Task: estimate the rVV10 result for In2Al2Te5S in Cm.
Answer: formation energy -0.4 eV/atom